First-principles data

crystal & space group & case & theory & remark & result & experimental value \\
\hline
ZrCd$_2$Sb & I$\bar{4}$m2 & using the ZrZn$_2$Sb cell parameters & PBEsol & - & elastic constant C$_{13}$ 118.5 GPa; elastic constant C$_{33}$ 285.9 GPa; elastic constant C$_{44}$ 82.31 GPa; Poisson's ratio (Voigt–Reuss–Hill average) 0.314 & - \\
LiF$_2$H & R$\bar{3}$m & - & SevenNet-0 (machine-learned potential) & - & atomic volume 9 Å3/atom & - \\
K$_4$Mg$_2$SnSi & Amm2 & - & PBEsol & - & atomic volume 36 Å3/atom & - \\
GdScCu4 & P21/m & - & SevenNet-l3i5 (machine-learned potential) & - & E$_f$ -0.2 eV per atom & - \\
CS$_{14}$ & R$\bar{3}$m & ε$_{biax}$ = -1.5% in the (0001) plane & rVV10 & - & direction-averaged hole mass m$_h$ (harmonic mean) 3.303 m_0; energy difference ΔE with respect to the unstrained lattice 0.935 meV atom⁻¹; direction-averaged in-plane stress σ$_{ip}$ (positive for tension) -0.409 GPa & - \\
Zr2MnCu & Immm & +1.5% biaxial strain in the (001) plane & SG4 & - & density of states within about 0.4 eV of the Fermi energy 0.912 states/eV per atom; energy difference ΔE with respect to the unstrained lattice 4.079 meV atom⁻¹; direction-averaged in-plane stress σ$_{ip}$ (positive for tension) 2.975 GPa & - \\
Au$_3$InSb$_2$ & Cmcm & - & BLYP & - & density of states within about 0.4 eV of the Fermi energy 0.378 states/eV per atom & - \\
CrNi$_5$ & Cmmm & - & MGGAC & - & magnetic moment 0.8 μ_B/atom & - \\
C$_{14}$H$_{14}$Cl$_2$HgN$_2$O & P$\bar{1}$ & under an applied pressure of 3 GPa & r2SCAN+D3(BJ) & doubtful: the cell isn't fully relaxed & electron effective mass m* 2.39 m_0 & - \\
BaCu$_2$TiS$_4$ & I222 & - & PBEsol & - & electron effective mass m* 0.66 m_0 & - \\
TiNbMn$_2$ & P4/mmm & - & PBEsol & - & atomic volume 13 Å3/atom & - \\
Y5NiTe4 & I4/m & on the lattice of Y5NiSe4 & r²SCAN & - & density of states within about 0.2 eV of the Fermi energy 0.605 states/eV per atom; elastic constant C$_{11}$ -122.6 GPa; elastic constant C$_{12}$ 434.1 GPa; elastic constant C$_{13}$ 39.46 GPa; elastic constant C$_{33}$ 287.4 GPa; elastic constant C$_{44}$ 26.90 GPa & - \\
TiNbGa2As2 & P4mm & - & PET-OMAD-S (machine-learned potential) & - & E$_f$ -0.5 eV per atom & - \\
enstatite (MgSiO$_3$) & - & strained +3% in shear between [010] and [001] & r²SCAN & - & frequency of the lowest Γ-point optical mode (negative values denote imaginary frequencies) 83.15 1/cm & - \\
SSb$_{2}$SeTe & C2/m, no. 12 & (100) biaxial strain, ε = -1% & rev-vdW-DF2 & - & atomic volume 28 Å3/atom & - \\
NpNi$_2$Si$_2$ & I4/mmm & - & r²SCAN & not the ground state & atomic volume 15 Å3/atom & - \\
PdRu$_7$Ge$_4$ & P$\bar{3}$m1 & - & PBEsol & - & ρ$_{calc}$ 11.15 g/cm^3; mean NN distance 2.549 Å; a-axis length 4.228 Å; lattice constant c 10.62 Å; Ru-site bond distance averaged over the first neighbor shell 2.732 Å & - \\
Co$_5$CuAg$_6$ & Cmmm & - & PBEsol & - & density of states within about 0.4 eV of the Fermi energy 1.081 states/eV per atom; spin polarisation in the vicinity of the Fermi level -73.91 %; arithmetic mean of the Voigt and Reuss shear moduli 50.78 GPa; Young's modulus (Voigt–Reuss–Hill average) 136.4 GPa; largest atomic spin magnetic moment 1.831 Bohr magnetons; Poisson's ratio (Voigt–Reuss–Hill average) 0.343 & - \\
WCo$_4$Al$_3$ & I4/mmm & - & PBEsol+DMFT & - & calculated band gap E$_g$ 0.0 eV & - \\
CuSO4 & I-4 & on the lattice of AgSO4 & HSE06 & doubtful: the cells may be in different spin or electronic states, so their differences needn't come from the stated change & calculated band gap E$_g$ 3.7 eV & - \\
Mg$_2$GeO$_4$ & C2/m & - & MACE-MPA-0+D3(BJ) (machine-learned potential) & - & bulk elastic modulus 142 GPa & Mg2GeO4 (olivine, Pnma): bulk modulus = 120 GPa (single crystal, 298 K, adiabatic) \\
Hf$_2$GeAs$_3$ & P$\bar{4}$m2 & - & PET-MAD-S 1.6 (machine-learned potential) & - & frequency of the lowest Γ-point optical mode (negative values denote imaginary frequencies) 69.75 1/cm & - \\
Mn$_2$Pd$_3$Ni$_5$ & P4/mmm & - & MACE-MPA-0 (machine-learned potential) & - & atomic volume 13 Å3/atom & - \\
Ta$_3$Ti$_2$W$_3$ & Immm & [001] axis strained by +1.6%, remaining dimensions unchanged & PBEsol & - & density of states within about 0.2 eV of the Fermi energy 1.078 states/eV per atom; energy difference ΔE with respect to the unstrained lattice 3.915 meV atom⁻¹; uniaxial tensile stress (negative in compression) 4.685 GPa & - \\